First-principles data

lithium hexachlorohafnate [R-3] by PET-OMat-S+D3(BJ) (machine-learned potential) => elastic constant C44 7.25 GPa, Poisson's ratio (Hill average) 0.231